Simulation summary

| crystal | space group | system | theory | remark | substitution energy [eV] |
|---|---|---|---|---|---|
| NbWSe4 | P-6m2 | tungsten-site antimony (SbW), 1 out of 4 | PBE+D3(BJ) | - | 3.6 |
| WMoS3Te | P3m1 | tellurium-site bismuth (BiTe), 1 out of 4 | optB88-vdW | doubtful: it includes the strain energy of another functional's geometry | 1.3 |
| Ti2WMoSi4 | Pmm2 | titanium-site hafnium (HfTi) (next to 6 Si, 2 Ti and 4 W), 1 out of 8 | PBEsol | - | 0.4 |
| Ge2SbGaTe5 | P3m1 | antimony-site silicon (SiSb), 1 out of 4 | optB88-vdW | doubtful: it includes the strain energy of another functional's geometry | 0.6 |
| face-centered cubic Co | - | substitutional platinum atom (PtCo), 1 out of 27 | PBE | - | -0.1 |
| NaZnAs | P4/nmm | Ga substituting for Zn, 1 in 8 | LDA | doubtful: it includes the strain energy of another functional's geometry | 0.6 |
| GaAlSb2 | P-4m2 | Se substituting for Sb, 1 in 16 | PBEsol | - | -0.4 |
| Ca3CdO4 | Cmmm | oxygen-site phosphorus (PO) (next to 5 Ca and 1 Cd), 1 out of 16 | PBEsol | - | 6.9 |
| MgZnCl4 | P-4m2 | magnesium-site aluminum (AlMg), 1 out of 4 | SevenNet-0+D3(BJ) (machine-learned potential) | - | 0.7 |
| NiAs-type PtBi | P63/mmc | Pb substituting for Bi, 1 in 16 | PET-OMat-S (machine-learned potential) | - | 0.1 |
| IrSi | P213 | iridium-site nickel (NiIr), 1 out of 16 | r²SCAN | doubtful | 0.3 |
| Sc2BiSbSe4Te2 | P1 | S substituting for Te (next to 2 Bi and 1 Sb), 1 in 6 | optB88-vdW | doubtful: it includes the strain energy of another functional's geometry | -0.5 |
| MoReS3Te | P3m1 | Sb substituting for Te, 1 in 4 | PBE | doubtful: it includes the strain energy of another functional's geometry | -0.3 |
| Ge3Si5 | P1 | In substituting for Si (site 5 of 5), 1 in 20 | r²SCAN | doubtful: it includes the strain energy of another functional's geometry | 1.3 |
| Ge | P-3m1 | substitutional tin atom (SnGe), 1 out of 36 | optB86b-vdW | doubtful: it includes the strain energy of another functional's geometry | 0.2 |
| CdS | I-4m2 | sulfur-site arsenic (AsS), 1-in-16 doping, with -0.5% equibiaxial strain parallel to (001) | MACE-MPA-0 (machine-learned potential) | - | 1.5 |